{"formula": "ordered CdTe0.75Se0.25", "sg": "P-43m, no. 215", "case": "hole transport", "xc": "r2SCAN with spin–orbit coupling", "remark": "The undoped crystal's own electrons and holes change the coefficient by 10 μV/K or more up to 10¹⁸ per cm³ at 900 K, and the second set's often at heavier doping and lower temperature too. Those values hang on the gap, and on giving electrons and holes the same relaxation time. r2SCAN usually makes a gap too narrow. HSE06 gives these bands a gap of 1.17 eV", "Seebeck coefficient at 600 K (doping 1e+18 per cm³) [μV/K]": 575, "Seebeck coefficient at 600 K (doping 1e+19 per cm³) [μV/K]": 378, "Seebeck coefficient at 600 K (doping 1e+20 per cm³) [μV/K]": 192, "Seebeck coefficient at 600 K (doping 1e+21 per cm³) [μV/K]": 70}
{"formula": "InS (indium(II) sulfide)", "sg": "R3m, no. 160", "case": "hole transport", "xc": "HSE06 with spin–orbit coupling", "Seebeck coefficient at 600 K (doping 1e+18 per cm³) [μV/K]": 555, "Seebeck coefficient at 600 K (doping 1e+19 per cm³) [μV/K]": 358, "Seebeck coefficient at 600 K (doping 1e+20 per cm³) [μV/K]": 172, "Seebeck coefficient at 600 K (doping 1e+21 per cm³) [μV/K]": 49}
{"formula": "Ca2Ge7O16", "sg": "P-4b2, no. 117", "case": "CB electrons", "xc": "HSE06 with spin–orbit coupling", "Seebeck coefficient at 600 K (doping 1e+18 per cm³) [μV/K]": -460, "Seebeck coefficient at 600 K (doping 1e+19 per cm³) [μV/K]": -266, "Seebeck coefficient at 600 K (doping 1e+20 per cm³) [μV/K]": -104}
{"formula": "Na2TeO4 (sodium tellurate(VI))", "sg": "Pbcn, no. 60", "case": "CB electrons", "xc": "HSE06 with spin–orbit coupling", "Seebeck coefficient at 600 K (doping 1e+18 per cm³) [μV/K]": -503, "Seebeck coefficient at 600 K (doping 1e+19 per cm³) [μV/K]": -307, "Seebeck coefficient at 600 K (doping 1e+20 per cm³) [μV/K]": -133}